r2SCAN with HSE06 band edges run on dibarium trisilicate (Ba₂Si₃O₈) (space group P2₁/c), Al_{Si}, site 4e at 0.47 0.68 0.31 finished: FWHM at 300 K of the luminescence from electron capture by a centre of charge 0 = 0.73 eV